- Ag₂Ga₂Se₃Te (space group No. 5), Sb atom occupying a Se lattice site (Sb_Se) (site 1 of 2), 1 out of 12: DFT-r2SCAN substitution energy E_sub 1.70 eV
- ScZn₂Ge (space group No. 123), In atom occupying a Ge lattice site (In_Ge), 1 out of 8: MACE-MPA-0 (machine-learned potential) substitution energy E_sub 0.60 eV
- La₂Au₄Ga₃Sb (space group No. 115), As atom occupying a Sb lattice site (As_Sb), 1 out of 4: DFT-PBEsol substitution energy E_sub -0.02 eV
- Mg₂CdHgSe₄ (space group No. 156), In atom occupying a Cd lattice site (In_Cd), 1 out of 4: r2SCAN+D3(BJ) substitution energy E_sub 0.88 eV
- Rb2NiF5 (space group P4/mmm), Ba substituting for Rb, 1 in 8: DFT-HSE06 (remark: doubtful: it includes the strain energy of another functional's geometry) substitution energy E_sub -3.61 eV
- In₇P₄As₂Sb (space group No. 44), Mg atom occupying an In lattice site (Mg_In) (site 6 of 7), 1 out of 14: DFT-r2SCAN substitution energy E_sub 0.01 eV
- Zn₇S₅Te₂ (space group No. 1), Sb atom occupying a S lattice site (Sb_S) (site 3 of 5), 1 out of 10: DFT (LDA) (remark: doubtful: it includes the strain energy of another functional's geometry) substitution energy E_sub 2.85 eV
- Ti₂TeSe₆, Sb atom occupying a Te lattice site (Sb_Te) in a sheet, 1 out of 5: DFT-r2SCAN substitution energy E_sub -0.64 eV
- ZrAu2Al (space group Fm-3m), Hf substituting for Zr, 1 in 8: DFT (LDA) (remark: doubtful: it includes the strain energy of another functional's geometry) substitution energy E_sub 0.12 eV
- MgMoF₅ (space group No. 15), Ca atom occupying a Mg lattice site (Ca_Mg), 1 out of 4: DFT-PBEsol (remark: not the ground state) substitution energy E_sub -1.41 eV
- CaRhSb₂ (space group No. 160), Cd atom occupying a Sb lattice site (Cd_Sb) (site 2 of 2), 1 out of 16: DFT-PBEsol substitution energy E_sub 1.04 eV
- orthorhombic PdSi, Ni atom occupying a Pd lattice site (Ni_Pd), 1 out of 16: DFT-PBEsol substitution energy E_sub 0.28 eV
- In₅GaN₄As₂ (space group No. 1), Ge atom occupying an As lattice site (Ge_As) (next to 1 Ga and 3 In), 1 out of 4: DFT-HSE06 substitution energy E_sub 1.10 eV
- Li₇TaO₆ (space group No. 146), S atom occupying an O lattice site (S_O) (6-fold site), 1 out of 24: SCAN+rVV10 (remark: doubtful: it includes the strain energy of another functional's geometry) substitution energy E_sub 3.50 eV
- IrPd₃Al₄ (space group No. 146), In atom occupying an Al lattice site (In_Al) (next to 6 Al, 2 Ir and 5 Pd), 1 out of 16: r2SCAN+SOC (remark: doubtful: it includes the strain energy of another functional's geometry) substitution energy E_sub 1.31 eV
- TaMn2B4 (space group Immm), P substituting for B (3-fold site), 1 in 20: MACE-MPA-0 (machine-learned potential) substitution energy E_sub 2.55 eV